We ran revPBE on a (11-20) slab of Li2NbO6Ta [R-3, No. 148] (7.8 Å film) and found that its electron affinity χ is 3.96 eV. We ran PBE+D3(BJ) on a 2D form of MoTe4W [Pmn21, No. 31] (2 layers) and found that its energy of cleavage is 0.60 J m⁻². We ran GGA-PBE on Ag3CuO2 [Ibam, No. 72] (remark: doubtful) and found that its DOS near EF (about ±0.4 eV) is 0.226 states/eV per atom. We ran r²SCAN on the (110) surface of RuNiCu [I4mm] (7.3 Å film) (remark: doubtful: it includes the strain energy of another functional's geometry) and found that its surface energy per unit area is 2.26 J m⁻². We ran SevenNet-l3i5 (machine-learned potential) on neutral V_Ta (3-fold site) in CN2NbTa2 [P1, No. 1] (36-atom cell, from the pure elements) and found that its ΔEf is 4.04 eV. When Ba6OPb4S3Sr6 [Fmm2, No. 42] is calculated with GGA-PBE, the average bond length from S to its 6 closest atoms is 2.940 Å. When a 2D form of HfSe4Sn [P2/m, No. 10] (2 layers) is calculated with LDA, the DOS near EF (about ±0.2 eV) is 0.233 states/eV per atom. When HfO8Sn2Zr [P-1, No. 2] is calculated with GGA-PBE, the calculated energy band gap is 2.16 eV. We ran GGA-PBEsol on neutral V_Li (13-fold site) in Li15Si4 [I-43d, No. 220] (38-atom cell, Li-rich) and found that its ΔEf is 1.33 eV. When Be4CuZn [F-43m] is calculated with GGA-PBE, the E_form is -0.07 eV atom⁻¹. We ran PBE+rVV10L on a (001) slab of MgN2Ti [Pnma, No. 62] (7.1 Å film) and found that its calculated smallest direct gap is 1.679 eV. When neutral V_Ge (next to 3 Si and 1 Sn) in Ge3Si5Sn4 [Cm, No. 8] (36-atom cell) is calculated with PBE0 (remark: doubtful), the total spin magnetic moment of the cell is 0.003 Bohr magnetons.